When a carbon–gold defect pair (C<sub>Si</sub>–Au<sub>Si</sub>) in diamond cubic Si [Fd-3m, cubic] (total spin moment of 1 μB in the 0 charge state and 2 μB in the -1 charge state) is calculated with hybrid DFT (HSE06) (remark: the spin is unsure; such energies were too low in their lab check), the photon energy of vertical emission on electron capture at charge 0, if radiative is 0.41 eV, the vertical excitation energy from the defect level to the CBM, initial charge state -1 is 0.64 eV, the vertical optical emission energy, defect to valence band, charge -1 before capture is 0.50 eV and the vertical photoionization energy for hole emission from charge state 0 is 0.73 eV.
We ran hybrid DFT (HSE06) on a silicon-site vacancy (V<sub>Si</sub>) in quartz (SiO<sub>2</sub>) [P3<sub>2</sub>21, trigonal] (total magnetization (μB): 1 for q = -1, 0 for q = -2, metastable minimum for q = -1) (remark: one charge is never the lowest (negative U); such energies were too low in their lab check) and found that its photon energy of vertical emission on electron capture at charge -1, if radiative is 2.49 eV, its vertical excitation energy from the defect level to the CBM, initial charge state -2 is 5.24 eV, its vertical optical emission energy, defect to valence band, charge -2 before capture is 2.58 eV and its vertical photoionization energy for hole emission from charge state -1 is 5.33 eV.
When a vacancy–niobium defect pair (V<sub>O</sub>–Nb<sub>Hf</sub>) in monoclinic HfO<sub>2</sub> (3-coordinate O site, mean O–Hf bond length 2.08 Å, spin-only moments 1 μB (charge +2) and 0 μB (charge +1)) is calculated with DD-r2SCAN (remark: a lower electronic state was found; the host also self-traps holes; such values missed their lab check), the vertical optical emission energy, defect to valence band, charge +1 before capture is 2.98 eV and the vertical photoionization energy for hole emission from charge state +2 is 5.09 eV.
When fluorine replacing carbon (F<sub>C</sub>) in 4H-SiC (C(k) site, total magnetization 1 μ_B (q = +2) and 0 μ_B (q = +1)) is calculated with DFT (r2SCAN) (remark: one charge is never the lowest (negative U); such energies were too low in their lab check), the photon energy of vertical emission on electron capture at charge +2, if radiative is 1.28 eV and the vertical photoionization energy for hole emission from charge state +2 is 1.33 eV.
When oxygen in an interstitial position (O<sub>i</sub>) in beta-Si<sub>3</sub>N<sub>4</sub> (total spin moment of 1 μB in the -1 charge state and 0 μB in the -2 charge state) is calculated with DD-r2SCAN (remark: one charge is never the lowest (negative U); such values missed their lab check), the photon energy of vertical emission on electron capture at charge -1, if radiative is 1.72 eV, the vertical excitation energy from the defect level to the CBM, initial charge state -2 is 5.30 eV, the vertical optical emission energy, defect to valence band, charge -2 before capture is 1.65 eV and the vertical photoionization energy for hole emission from charge state -1 is 5.23 eV.